Computed values

cubic strontium chloride, +2% biaxial (001) strain at constant perpendicular cell length | CHGNet 0.3.0 (machine-learned potential) | E(ε) − E(0): 5.351 meV per atom | average in-plane stress (tensile positive): 1.508 GPa
ordered Cd$_{0.25}$Zn$_{0.75}$O [Pm], +3% biaxial (001) strain at constant perpendicular cell length | r2SCAN | directionally averaged hole effective mass (harmonic mean): 0.393 m_0
MoSeTe [P3m1], biaxial ε$_{∥}$ = +0.75%, (0001) plane | rev-vdW-DF2 | V/N: 23.2 Å³/atom
VTi$_{2}$WO$_{8}$ [Pmmm], same cell size and shape as WNb$_{2}$VO$_{8}$ | PBE | net spin moment: 0.17 μ_B/atom